compound; method; remark; result
Nb5B6(010)/YNiSb(100) interface; r2SCAN+rVV10; this method failed a lab check: work of separation; ideal work of separation 2.96 J/m^2
Ti/InAlP2(001) interface; r2SCAN with HSE06 band edges; "this method failed a lab check: a barrier's change between two contacts on one III–V crystal; this method failed a lab check: a barrier's change between two nitrides or other such compounds on Si or Ge"; "n-type Schottky barrier height 0.922 eV; p-type Schottky barrier height 1.31 eV"